Simulation summary

B<sub>4</sub>CO<sub>4</sub> (I-4); DFT-PBEsol; direction-averaged hole mass m<sub>h</sub> (harmonic mean): 1.736 mₑ; modulus of rigidity (Hill average): 221.5 GPa; Young's modulus (Voigt–Reuss–Hill average): 516.6 GPa; elastic stiffness coefficient c<sub>11</sub>: 491.5 GPa; elastic stiffness coefficient c<sub>12</sub>: 159.4 GPa
YAcRb<sub>2</sub>Se<sub>4</sub> (P2/m); DFT-PBEsol; direction-averaged hole mass m<sub>h</sub> (harmonic mean): 0.502 mₑ; modulus of rigidity (Hill average): 20.63 GPa; Young's modulus (Voigt–Reuss–Hill average): 51.80 GPa; Poisson's ratio (Hill): 0.255; polycrystalline P-wave velocity: 3.499 km s⁻¹
GaCsPH (P3m1); rMS-RPBEl; direction-averaged hole mass m<sub>h</sub> (harmonic mean): 0.695 mₑ
Ca<sub>3</sub>SeSiC<sub>2</sub> (Cmmm); TM (remark: doubtful); direction-averaged hole mass m<sub>h</sub> (harmonic mean): 0.750 mₑ
MgGeAs2 (Pna21); mBJ; direction-averaged hole mass m<sub>h</sub> (harmonic mean): 0.323 mₑ
LiCNS (R3m); rev-vdW-DF2; direction-averaged hole mass m<sub>h</sub> (harmonic mean): 1.336 mₑ; modulus of rigidity (Hill average): 4.80 GPa; Young's modulus (Voigt–Reuss–Hill average): 13.17 GPa; elastic stiffness coefficient c<sub>11</sub>: 18.22 GPa; elastic stiffness coefficient c<sub>12</sub>: 12.12 GPa
AlPTe<sub>3</sub>Se (P1); DFT-r2SCAN; direction-averaged hole mass m<sub>h</sub> (harmonic mean): 0.635 mₑ
AuZrMgLi (F-43m); AM05+SOC (remark: doubtful: the gap is so narrow that the bands may be inverted); direction-averaged hole mass m<sub>h</sub> (harmonic mean): 0.412 mₑ
Ca<sub>2</sub>BN<sub>2</sub>H (R-3m); DFT (LDA) (remark: doubtful); direction-averaged hole mass m<sub>h</sub> (harmonic mean): 6.293 mₑ
ZnB2GeO6 (R-3, rhombohedral); DFT-r2SCAN (remark: doubtful); direction-averaged hole mass m<sub>h</sub> (harmonic mean): 1.936 mₑ
Rb<sub>2</sub>CsBr<sub>3</sub> (P-3m1); DFT-r2SCAN; direction-averaged hole mass m<sub>h</sub> (harmonic mean): 1.575 mₑ
GdFClI (R3m); r²SCAN+D3(BJ) (remark: doubtful); direction-averaged hole mass m<sub>h</sub> (harmonic mean): 0.714 mₑ
VNaK<sub>2</sub>O<sub>8</sub> (I-42m); DFT-PBEsol; direction-averaged hole mass m<sub>h</sub> (harmonic mean): 3.318 mₑ; modulus of rigidity (Hill average): 7.71 GPa; Young's modulus (Voigt–Reuss–Hill average): 21.63 GPa; elastic stiffness coefficient c<sub>11</sub>: 87.94 GPa; elastic stiffness coefficient c<sub>12</sub>: 14.51 GPa; elastic stiffness coefficient c<sub>13</sub>: 23.27 GPa
BiAgF<sub>4</sub> (P4/mmm); PBEsol+D4 (remark: doubtful); direction-averaged hole mass m<sub>h</sub> (harmonic mean): 4.577 mₑ
Zn<sub>2</sub>CdMgO<sub>4</sub> (R3m); DFT-r2SCAN; direction-averaged hole mass m<sub>h</sub> (harmonic mean): 0.725 mₑ
B<sub>7</sub>NP<sub>6</sub> (I-4m2); DFT (LDA); direction-averaged hole mass m<sub>h</sub> (harmonic mean): 0.319 mₑ
Rb<sub>2</sub>CsTeF (P4/mmm); DFT (LDA); direction-averaged hole mass m<sub>h</sub> (harmonic mean): 0.532 mₑ
CaSr<sub>2</sub>BaSe<sub>3</sub>S (Pm); SG4; direction-averaged hole mass m<sub>h</sub> (harmonic mean): 0.435 mₑ
Zn<sub>3</sub>PbSe<sub>2</sub>Te<sub>2</sub> (Cm); DFT-PBEsol; direction-averaged hole mass m<sub>h</sub> (harmonic mean): 0.572 mₑ; highest phonon frequency at q = 0 for the cell used in the calculation: 213.4 1/cm
NaScIn2Cl6 (R3); DFT-PBEsol (remark: doubtful); direction-averaged hole mass m<sub>h</sub> (harmonic mean): 1.427 mₑ
MgPb2S2Se (I4/mmm); PBEsol+D3; direction-averaged hole mass m<sub>h</sub> (harmonic mean): 0.364 mₑ
Cs2Li4LaAcAs4 (C2/m); DFT (LDA); direction-averaged hole mass m<sub>h</sub> (harmonic mean): 0.353 mₑ
ordered Mg<sub>0.5</sub>Hg<sub>0.5</sub>O (R-3m); SCAN+rVV10; direction-averaged hole mass m<sub>h</sub> (harmonic mean): 1.325 mₑ
CsLiZrF6 (P312); r²SCAN+rVV10; direction-averaged hole mass m<sub>h</sub> (harmonic mean): 2.259 mₑ